First-principles data

We ran LAK on r²SCAN geometries on a Ga atom (bonded to 3 O and 2 H; to 4 O without the defect; 1.69 Å from the defect) at an O vacancy holding two H (charge 0; as two H on metals; the missing O was bonded to 2 Ga and 1 Zn; nearest metals Ga at 1.7 Å, Ga at 1.9 Å, Zn at 2.0 Å, Zn at 3.8 Å and In at 3.9 Å) in a-InGaZnO4 (remark: such values missed their lab check; a learned potential made the glass) and found that its ⁷¹Ga QCC (C_Q) is 20.4 MHz.